Calculated properties

Ca1 Pb1 (space group P4/mmm, tetragonal), structure optimized with r2SCAN by r2SCAN with spin–orbit coupling + Boltzmann transport with a constant relaxation time (remark: the same calculation in r2SCAN missed its lab check on Hall coefficients for a constant mean free path; the lattice has imaginary phonons at 295 K in one or more functionals; the mean Hall coefficient's sign depends on the scattering that is assumed; so anisotropic that a polycrystal's value can lie far from the mean) -> ordinary Hall coefficient for B ∥ a and ω$_{cτ}$ ≪ 1 at 295 K (R$_H$ < 0 for electrons) -2.91 ×10⁻¹⁰ m³/C, low-field ordinary R$_H$ (295 K, H ∥ c) -0.864 ×10⁻¹⁰ m³/C, 295 K ordinary Hall coeff. (low field, avg. over directions, − for electrons, + for holes) -2.23 ×10⁻¹⁰ m³/C
B2 RhGa (space group Pm-3m, cubic), structure optimized with r2SCAN by PBEsol + Boltzmann transport with a constant relaxation time (remark: the same calculation in r2SCAN missed its lab check on Hall coefficients for a constant mean free path; the mean Hall coefficient's sign depends on the scattering that is assumed) -> 295 K ordinary Hall coeff. (low field, − for electrons, + for holes) 0.319 ×10⁻¹⁰ m³/C
CaCu5-type YCu$_5$, structure optimized with r2SCAN by r2SCAN with spin–orbit coupling + Boltzmann transport with a constant mean free path (remark: the same calculation in r2SCAN missed its lab check; so anisotropic that a polycrystal's value can lie far from the mean) -> ordinary Hall coefficient for B ∥ a and ω$_{cτ}$ ≪ 1 at 295 K (R$_H$ < 0 for electrons) -0.814 ×10⁻¹⁰ m³/C, low-field ordinary R$_H$ (295 K, H ∥ c) -3.43 ×10⁻¹⁰ m³/C, 295 K ordinary Hall coeff. (low field, avg. over directions, − for electrons, + for holes) -1.69 ×10⁻¹⁰ m³/C
Mg1 Pd1 Y1 (space group P-62m, hexagonal), structure optimized with r2SCAN by LAK + Boltzmann transport with a constant relaxation time (remark: the same calculation in r2SCAN missed its lab check on Hall coefficients for a constant mean free path; the mean Hall coefficient's sign depends on the scattering that is assumed; so anisotropic that a polycrystal's value can lie far from the mean) -> ordinary Hall coefficient for B ∥ a and ω$_{cτ}$ ≪ 1 at 295 K (R$_H$ < 0 for electrons) -1.13 ×10⁻¹⁰ m³/C, low-field ordinary R$_H$ (295 K, H ∥ c) -11.1 ×10⁻¹⁰ m³/C, 295 K ordinary Hall coeff. (low field, avg. over directions, − for electrons, + for holes) -4.46 ×10⁻¹⁰ m³/C
Al1 Li2 Rh1 (space group F-43m, cubic) by r2SCAN + Boltzmann transport with electron-phonon scattering (remark: this method missed its lab check on Hall coefficients for a constant mean free path) -> 295 K ordinary Hall coeff. (low field, − for electrons, + for holes) 0.411 ×10⁻¹⁰ m³/C, lattice-scattering-limited Hall mobility at 295 K 5.6 cm² V⁻¹ s⁻¹
YPd2O4 (space group I41/a), r2SCAN structure by r2SCAN with spin–orbit coupling + Boltzmann transport with a constant mean free path (remark: the same calculation in r2SCAN missed its lab check; the mean Hall coefficient's sign depends on the scattering that is assumed; so anisotropic that a polycrystal's value can lie far from the mean; numerically unsure, as it hardly conducts in one direction) -> ordinary Hall coefficient for B ∥ a and ω$_{cτ}$ ≪ 1 at 295 K (R$_H$ < 0 for electrons) 3.24 ×10⁻¹⁰ m³/C, low-field ordinary R$_H$ (295 K, H ∥ c) 0.385 ×10⁻¹⁰ m³/C, 295 K ordinary Hall coeff. (low field, avg. over directions, − for electrons, + for holes) 2.29 ×10⁻¹⁰ m³/C
Au1 Li3 (space group Fm-3m, cubic), structure optimized with r2SCAN by r2SCAN + Boltzmann transport with a constant mean free path (remark: this method missed its lab check; the lattice has imaginary phonons at 295 K in one or more functionals; the mean Hall coefficient's sign depends on the scattering that is assumed; the bands' parts of the mean Hall coefficient nearly cancel, so unequal scattering could change even its sign) -> 295 K ordinary Hall coeff. (low field, − for electrons, + for holes) -0.141 ×10⁻¹⁰ m³/C
B2 Ir5 Mg2 Ti1 (space group P4/mbm, tetragonal), structure optimized with r2SCAN by PBEsol + Boltzmann transport with a constant relaxation time (remark: the same calculation in r2SCAN missed its lab check on Hall coefficients for a constant mean free path; the mean Hall coefficient's sign depends on the scattering that is assumed; so anisotropic that a polycrystal's value can lie far from the mean) -> ordinary Hall coefficient for B ∥ a and ω$_{cτ}$ ≪ 1 at 295 K (R$_H$ < 0 for electrons) 4.36 ×10⁻¹⁰ m³/C, low-field ordinary R$_H$ (295 K, H ∥ c) -12.2 ×10⁻¹⁰ m³/C, 295 K ordinary Hall coeff. (low field, avg. over directions, − for electrons, + for holes) -1.16 ×10⁻¹⁰ m³/C
Al1 Au2 Hf1 (space group Fm-3m, cubic) by RPBE + Boltzmann transport with electron-phonon scattering (remark: the same calculation in r2SCAN missed its lab check on Hall coefficients for a constant mean free path; the lattice has imaginary phonons at 295 K in one or more functionals) -> 295 K ordinary Hall coeff. (low field, − for electrons, + for holes) -3.94 ×10⁻¹⁰ m³/C, lattice-scattering-limited Hall mobility at 295 K 13 cm² V⁻¹ s⁻¹
Si1 Te1 Zr1 (space group P4/nmm, tetragonal), structure optimized with r2SCAN by r2SCAN with spin–orbit coupling + Boltzmann transport with a constant relaxation time (remark: the same calculation in r2SCAN missed its lab check on Hall coefficients for a constant mean free path; without dispersion, so weakly bound layers or chains may lie too far apart; so anisotropic that a polycrystal's value can lie far from the mean) -> ordinary Hall coefficient for B ∥ a and ω$_{cτ}$ ≪ 1 at 295 K (R$_H$ < 0 for electrons) -7.45 ×10⁻¹⁰ m³/C, low-field ordinary R$_H$ (295 K, H ∥ c) 1.05 ×10⁻¹⁰ m³/C, 295 K ordinary Hall coeff. (low field, avg. over directions, − for electrons, + for holes) -4.62 ×10⁻¹⁰ m³/C
Be1 Hf1 Si1 (space group P6$_3$/mmc, hexagonal), structure optimized with r2SCAN by PBEsol + Boltzmann transport with a constant mean free path (remark: the same calculation in r2SCAN missed its lab check; a component's sign depends on the scattering that is assumed) -> ordinary Hall coefficient for B ∥ a and ω$_{cτ}$ ≪ 1 at 295 K (R$_H$ < 0 for electrons) -1.27 ×10⁻¹⁰ m³/C, low-field ordinary R$_H$ (295 K, H ∥ c) -18.3 ×10⁻¹⁰ m³/C, 295 K ordinary Hall coeff. (low field, avg. over directions, − for electrons, + for holes) -6.93 ×10⁻¹⁰ m³/C
Cu1 Zr2 (space group C2/m, monoclinic), setting with b shortest and a longest by r2SCAN + Boltzmann transport with electron-phonon scattering (remark: this method missed its lab check on Hall coefficients for a constant mean free path; may not be converged) -> 295 K ordinary Hall coeff. (low field, avg. over directions, − for electrons, + for holes) -0.404 ×10⁻¹⁰ m³/C, Hall mobility μ$_H$ limited by electron-phonon scattering (T = 295 K, from orientationally averaged quantities) 0.39 cm² V⁻¹ s⁻¹
A15 Mo$_3$Ir, structure optimized with r2SCAN by LAK + Boltzmann transport with a constant relaxation time (remark: the same calculation in r2SCAN missed its lab check on Hall coefficients for a constant mean free path; the lattice has imaginary phonons at 295 K in one or more functionals; the mean Hall coefficient's sign depends on the scattering that is assumed) -> 295 K ordinary Hall coeff. (low field, − for electrons, + for holes) -2.13 ×10⁻¹⁰ m³/C
C15 YIr$_2$, structure optimized with r2SCAN by HSE06 + Boltzmann transport with a constant mean free path (remark: the same calculation in r2SCAN missed its lab check; the mean Hall coefficient's sign depends on the scattering that is assumed) -> 295 K ordinary Hall coeff. (low field, − for electrons, + for holes) 6.29 ×10⁻¹⁰ m³/C
As1 Ca1 Pt1 (space group I4$_1$md, tetragonal), structure optimized with r2SCAN by HSE06 + Boltzmann transport with a constant mean free path (remark: the same calculation in r2SCAN missed its lab check; a component's sign depends on the scattering that is assumed; so anisotropic that a polycrystal's value can lie far from the mean) -> ordinary Hall coefficient for B ∥ a and ω$_{cτ}$ ≪ 1 at 295 K (R$_H$ < 0 for electrons) 5.33 ×10⁻¹⁰ m³/C, low-field ordinary R$_H$ (295 K, H ∥ c) 1.51 ×10⁻¹⁰ m³/C, 295 K ordinary Hall coeff. (low field, avg. over directions, − for electrons, + for holes) 4.05 ×10⁻¹⁰ m³/C
Al2 Ba1 Si2 (space group Cmcm, orthorhombic), r²SCAN geometry, a < c < b setting by HSE06 + Boltzmann transport with a constant mean free path (remark: the same calculation in r2SCAN missed its lab check) -> ordinary Hall coefficient for B ∥ a and ω$_{cτ}$ ≪ 1 at 295 K (R$_H$ < 0 for electrons) -2.05 ×10⁻¹⁰ m³/C, ordinary R$_H$ at 295 K (H ∥ b, low-field limit, negative if electron-like) -23.6 ×10⁻¹⁰ m³/C, low-field ordinary R$_H$ (295 K, H ∥ c) -7.04 ×10⁻¹⁰ m³/C, 295 K ordinary Hall coeff. (low field, avg. over directions, − for electrons, + for holes) -10.9 ×10⁻¹⁰ m³/C